First-principles data

Mg<sub>3</sub>FeO<sub>4</sub> in C2/m, no. 12, ion: H, by: interstitial, directions: 1 by a learned potential (on structures that it relaxed and DFT didn't) => MLFF-predicted migration energy E<sub>m</sub> of H_i along the easiest route 0.466 eV
normal spinel zinc orthostannate, ion: H, by: interstitial, directions: 1 by a learned potential (on structures that it relaxed and DFT didn't) => MLFF-predicted migration energy E<sub>m</sub> of H_i along the easiest route 0.235 eV